First-principles data

SiGe (Pmma) by DFT (PBEsol) → calculated smallest direct gap 0.341 eV
ordered InP0.5As0.5 (R3m) by GFN1-xTB (tight binding) (remark: without LO-TO splitting) → top optical phonon 327 cm-1